## LuBa₂AsO₆ (Fm3̄m)
r2SCAN0 results
computed smallest direct gap: 6.161 eV

## CsAsTe₂ (R3m)
HSE06 results
computed smallest direct gap: 1.540 eV

## half-Heusler CoTiSb, +1.6% biaxial strain in the (001) plane
PBEsol results
computed smallest direct gap: 1.704 eV

## InO (I4/mmm)
PBEsol results
computed smallest direct gap: 0.591 eV

## AlLuY₂S₆ (R3)
HSE06 results
computed smallest direct gap: 3.463 eV
hole mass (harmonic mean over directions): 0.538 m_e

## ordered Si₀.₅Sn₀.₅ (P6₃mc)
MVS results
computed smallest direct gap: 1.247 eV

## Ga₂In₂LuN₅ (Imm2)
PBEsol results
computed smallest direct gap: 0.728 eV

## AgIn2AsS2 (I-4m2), at 2 GPa
SOGGA11 results
computed smallest direct gap: 0.660 eV

## SbSeCl (P6₃mc)
r2SCANh results
computed smallest direct gap: 1.508 eV

## ZnAuLaP₂ (P3m1), on the lattice of LaAuZnAs2
HSE06 results
remark: doubtful
computed smallest direct gap: 0.288 eV

## AuCa₂O₂Cl (R3̄m), on the lattice of Ca2AuO2Br
HSE06 results
computed smallest direct gap: 4.199 eV

## AlSbO4 (P3121), on the lattice of AlAsO4
HSE06 results
computed smallest direct gap: 4.634 eV

## GaB₄P₄Sb (I4̄)
HISS results
computed smallest direct gap: 2.727 eV

## wurtz-stannite ZnCu₂SiS₄, +1.5% uniaxial strain along [001]
HSE06 results
computed smallest direct gap: 2.683 eV
experimental value: unstrained ZnCu2SiS4 (wurtz-stannite, Pmn21): smallest direct gap 3.32 eV (300 K)

## BeZnO2 (I-42d), +0.5% biaxial strain in the (100) plane
SCAN+rVV10 results
computed smallest direct gap: 3.258 eV

## ordered Mg₀.₂Cd₀.₄Zn₀.₄Te (Imm2)
DD-RSH-CAM results
computed smallest direct gap: 2.340 eV